Calculated properties

When the second transition state in the aqueous cleavage of the B-O bond of [B(OH)3-OSiH3]⁻ (a cluster model of borosilicate glass) by HF (3 further explicit waters, etchant at 1 mol/L, dissociative path; at this point: B-F forms) is calculated with ωB97M-V/SMD//B3LYP-D4, the IAO charge on the central B atom is 0.92 e, the net atomic charge of the leaving O from IAO population analysis is -0.92 e and the forming-bond B–F Wiberg index is 0.30.